We ran GGA-PBEsol on NiAg2Ir4 (Cm, no. 8) and found that its V/N is 14 Å³/atom.
When Ba2SbAs (Cm, no. 8) is calculated with GGA-PBEsol, the density of states within about 0.4 eV of the Fermi energy is 0.299 states/eV per atom and the E_mix (ref. BaSb and BaAs, both C2/m) is 23.15 meV per atom.
We ran SevenNet-0 (machine-learned potential) on neutral Ta on the vanadium site in TaNb2VN4 (P-6m2, no. 187) (32-atom cell, from the pure elements) and found that its E_form is -0.9 eV.
We ran GGA-PBEsol on U2PN2(11-20) (P-3m1, no. 164) (7.5 Å film) and found that its average distance from each atom to its closest neighbor is 2.262 angstrom, its geometric slab thickness excluding atomic radii is 5.590 angstrom and its min. internuclear distance is 2.118 angstrom.
When V9Te5Se3 (P1, no. 1) is calculated with BEEF-vdW (remark: doubtful: it includes the strain energy of another functional's geometry), the E_mix (ref. V9Se8 and V9Te8, both P1) is 17.00 meV per atom.
When MgZr2As2(101) (P4/mbm, no. 127) (12.8 Å film) is calculated with SG4 (remark: doubtful: it includes the strain energy of another functional's geometry), the surface energy is 1.7 J m-2.
We ran optB86b-vdW on PdTeI (P42/mmc) and found that its density of states within about 0.4 eV of the Fermi energy is 0.519 states/eV per atom.
We ran r²SCAN on a neutral Se-site vacancy (3-fold site) in In2Se5 (I4/m, no. 87) (28-atom cell, In-rich) and found that its E_form is 0.5 eV.
We ran r²SCAN on a Mn atom occupying a Cu lattice site in stannite copper cadmium tin sulphide (I-42m, no. 121) (1 in 8) and found that its unit cell dimension a is 5.616 angstrom, its lattice constant c is 10.98 angstrom, its average distance from the dopant site to its 4 nearest neighbors is 2.410 angstrom and its change in average atomic volume is 2.165 %.
We ran HSEsol on P substituting for S (site 1 of 3) in Pt3TeS3Se2 (P3m1) (1 in 12) and found that its density of states within about 0.4 eV of the Fermi energy is 0.097 states/eV per atom.
When a Sb atom occupying a Fe lattice site in Heusler FeCo2Ga (1 in 8) is calculated with GGA-PBEsol, the density of states within about 0.4 eV of the Fermi energy is 0.508 states/eV per atom, the spin polarisation near the Fermi level is -11.70 %, the M_tot per cell is 36.98 Bohr magnetons and the largest atomic spin magnetic moment is 2.813 Bohr magnetons.
When LiCuAlGaSe4 (I-4, no. 82) is calculated with r²SCAN (remark: doubtful), the reciprocal of the direction-averaged inverse hole effective mass is 0.623 mₑ.